Calculated properties

gaseous SiH2FI, name: fluoroiodosilane by ωB97X-D3(BJ) => H-Si-I angle 109 degrees